LiY2Ir (Fm-3m) / DFT-r2SCAN / wavelength (dip in reflectance) 470 nm / reflectance (dip in reflectance) 31 %
Ca2NiIrN2 (P42/mnm) / DFT-r2SCAN / wavelength (dip in reflectance) 440 nm / reflectance (dip in reflectance) 34 %
Y4Te3Se (Cmmm) / r²SCAN+rVV10 / wavelength (dip in reflectance) 440 nm / reflectance (dip in reflectance) 15 %
AcCdSi (Imma) / DFT-r2SCAN / wavelength (dip in reflectance) 460 nm / reflectance (dip in reflectance) 44 %
SrIr4In8 (I4/mmm) / DFT-r2SCAN / wavelength (dip in reflectance) 440 nm / reflectance (dip in reflectance) 35 %
Sc7In3N2 (Cmmm) / DFT-r2SCAN / wavelength (dip in reflectance) 520 nm / reflectance (dip in reflectance) 46 %
ZrPd2Pt (Cmcm) / DFT-r2SCAN / wavelength (dip in reflectance) 720 nm / reflectance (dip in reflectance) 50 %
Ti2NbFe3 (P4/mmm) / DFT-r2SCAN / wavelength (dip in reflectance) 460 nm / reflectance (dip in reflectance) 49 %
Pb2OsO6 (P21/c) / DFT-r2SCAN / wavelength (dip in reflectance) 450 nm / reflectance (dip in reflectance) 29 %
Sc4Rh2Pd3 (P-3m1) / DFT-r2SCAN / wavelength (dip in reflectance) 390 nm / reflectance (dip in reflectance) 36 %
Ba8Rh3Pt (R-3m) / r²SCAN+rVV10 / wavelength (dip in reflectance) 410 nm / reflectance (dip in reflectance) 36 %
Hf2Pd2Cu2InAl (P-4m2) / DFT-r2SCAN / wavelength (dip in reflectance) 460 nm / reflectance (dip in reflectance) 34 %
YGaAl (C2/m) / DFT-r2SCAN / wavelength (dip in reflectance) 650 nm / reflectance (dip in reflectance) 48 %
ScNi4Ga2 (Fmmm) / DFT-r2SCAN / wavelength (dip in reflectance) 460 nm / reflectance (dip in reflectance) 43 %
CaCu3Ga4 (P4/mmm) / DFT-r2SCAN / wavelength (dip in reflectance) 620 nm / reflectance (dip in reflectance) 69 %
Hf3Se4 (P63/m) / DFT-r2SCAN / wavelength (dip in reflectance) 540 nm / reflectance (dip in reflectance) 23 %